First-principles data

Formula, Symmetry, Functional, Result
KBi₂ScHfOs₂O₁₂, R3, HSE06, theoretical smallest direct gap 2.13 eV; mass density 8.08 g/cm3
HgBrF2, P21/c, HSE06, theoretical smallest direct gap 2.08 eV
cristobalite-type BAsO₄, -, HSE06, theoretical smallest direct gap 7.28 eV
Ca₄HfSi₄O₁₄·5H₂O, P1, HSE06, theoretical smallest direct gap 6.22 eV